Within r2SCAN+rVV10, Pm-3n W(100) on I4/mcm Ta2Si(101) is found to have an ideal work of separation of 5.44 J/m², a shortest interatomic distance across the interface of 2.45 Å and a Φ(film) − Φ(substrate) of 1.14 eV.